{"compound": "intermetallic Ti8Nb", "space_group": "P6/mmm, No. 191", "method": "r2SCAN+rVV10", "bulk modulus [GPa]": 115}
{"compound": "La4TaN5", "space_group": "I4", "method": "DFT-r2SCAN", "volume [Å³/atom]": 16.8}
{"compound": "Fe4CoSi (iron cobalt silicide)", "space_group": "P4/mmm, No. 123", "system": "(110)-oriented surface", "method": "DFT-r2SCAN", "surface energy [J/m2]": 2.20}
{"compound": "SrTi4O9 (strontium titanium oxide)", "space_group": "P4/n, No. 85", "method": "DFT-r2SCAN", "lattice thermal conductivity along a at 300 K by the Boltzmann equation in r2SCAN [W/(m K)]": 7.91, "lattice thermal conductivity along b at 300 K by the Boltzmann equation in r2SCAN [W/(m K)]": 7.91, "lattice thermal conductivity along c at 300 K by the Boltzmann equation in r2SCAN [W/(m K)]": 3.49, "free path beyond which half of the heat is carried at 300 K by the Boltzmann equation in r2SCAN [nm]": 45.7, "mean lattice thermal conductivity with one isotope of each element at 300 K by the Boltzmann equation in r2SCAN [W/(m K)]": 6.50, "share of the heat-carrying phonons' scattering that is by four-phonon collisions at 300 K by the Boltzmann equation in r2SCAN [%]": 5.2}
{"compound": "Mn3Co4Ge (manganese cobalt germanide)", "space_group": "R-3m, No. 166", "system": "(01-15)-oriented surface", "method": "DFT-r2SCAN", "surface energy [J/m2]": 2.37}
{"compound": "dysprosium oxysulfide (Dy2O2S)", "space_group": "P-3m1, No. 164", "method": "r2SCANh", "remark": "without LO-TO splitting", "top optical phonon [cm-1]": 481}
{"compound": "ordered Cd0.25Zn0.75S", "space_group": "I-42m, No. 121", "method": "HSE06+D3", "net moment [μB/atom]": 0.00}
{"compound": "HfTa3C4", "space_group": "R-3m", "system": "(01-18) surface", "method": "DFT-r2SCAN", "surface energy [J/m2]": 1.78}
{"compound": "wurtzite-kesterite CZSiS", "method": "DFT-HSE06", "calculated band gap [eV]": 3.06, "experiment": "Cu2ZnSiS4 (α): band gap = 3.0 eV (approximate value)"}
{"compound": "pyrite-type zinc diselenide", "method": "DFT-HSE06", "calculated band gap [eV]": 1.66}
{"compound": "indium antimony telluride (In3SbTe2)", "space_group": "Immm, No. 71", "method": "Eliashberg theory (on r2SCAN's linear response, with PBEsol's spin-orbit correction)", "Sommerfeld coefficient γ in r2SCAN, with any correction for spin-orbit coupling [mJ/(mol K²)]": 5.75, "superconducting temperature by anisotropic Eliashberg theory in r2SCAN, with any correction for spin-orbit coupling [K]": 0.4, "electron-phonon coupling λ in r2SCAN, with any correction for spin-orbit coupling": 0.45, "superconducting temperature by isotropic Eliashberg theory in r2SCAN, with any correction for spin-orbit coupling [K]": 0.4, "London penetration depth without defects in r2SCAN, with any correction for spin-orbit coupling [nm]": 42, "coherence length without defects in r2SCAN, with any correction for spin-orbit coupling [nm]": 2834}
{"compound": "intermetallic CoIn", "space_group": "P6/mmm, No. 191", "method": "Meep, on r2SCAN", "contrast of the mask's dense lines [%]": 92.6, "mask's difference in best focus between two pitches [nm]": 11.3}
{"compound": "Y3VO6", "space_group": "R-3", "system": "(12-32) surface", "method": "DFT-r2SCAN", "surface energy [J/m2]": 1.46}
{"compound": "intermetallic ScVNi2Sn2", "space_group": "R3m, No. 160", "method": "AMSET without the carriers' screening of phonons (r2SCAN's bands fitted to HSE06's, with spin-orbit coupling)", "share of polar phonons in the pure crystal's scattering of holes at 600 K [%]": 84, "ratio of the best axis's peak power factor with holes at 600 K by AMSET to the worst axis's at that doping": 3.3, "peak power factor with holes at 600 K by AMSET along the best axis [μW/(cm K²)]": 83.4, "conductivity with 10¹⁹ holes per cm³ at 600 K by AMSET [S/cm]": 32, "mobility with 10¹⁹ holes per cm³ at 600 K by AMSET [cm²/(V s)]": 19}
{"compound": "barium monoferrite (BaFe2S4)", "space_group": "I4/m, No. 87", "method": "DFT-HSE06", "birefringence at 193 nm on HSE06's bands": 0.485, "refractive index at 193 nm on HSE06's bands": 1.94}
{"compound": "CuSn2Te3 (copper tin telluride)", "space_group": "R3m, No. 160", "system": "without spin polarization", "method": "r2SCAN+rVV10", "calculated band gap [eV]": 0.00}